* zinc-blende GaAs, C on the As site (CAs): r2SCAN meta-GGA C–Ga nearest-neighbour bond length for charge -1 2.06 angstrom, distance of the C atom from the lattice site, charge -1 0.01 angstrom